Computed values

Formula; Space group; System; Functional; Schottky barrier for electrons against SrTiO3(001) by r2SCAN+rVV10 with HSE06's edges [eV]; Schottky barrier for holes against SrTiO3(001) by r2SCAN+rVV10 with HSE06's edges [eV]
Pd5InTe2; #139; partner: SrTiO3(001); r2SCAN+rVV10 with HSE06's edges; 1.55; 1.81